Simulation summary

tetragonal ordered Ba0.5Sr0.25Ca0.25TiO3 (I4/mmm) by PBE (remark: doubtful: it includes the strain energy of another functional's geometry) → enthalpy of mixing ΔH_mix from the P4/mmm end members BaSrTi2O6 and BaCaTi2O6 0.992 meV/atom